Computed values

r2SCAN molecular dynamics gives the recoil ejection of W from the surface of initially bare W(110), then modified (added O: 10.6 per nm²) (kick along the outward normal to the W atom, which has 10 W-W and 3 W-O bonds to the surface and lies 1.16 Å below the highest atom, 0.85 nm² cell at 0 K, one trajectory after a recoil of 17.97 eV) a force pulling the W back (at 107.4 fs) of 3.12 eV/Å, a force pulling the W back (at 132.34 fs) of 2.30 eV/Å, a force pulling the W back (at 164.15 fs) of 0.83 eV/Å, a force pulling the W back (at 198.2 fs) of 0.38 eV/Å and a force pulling the W back (at 233.77 fs) of 0.17 eV/Å.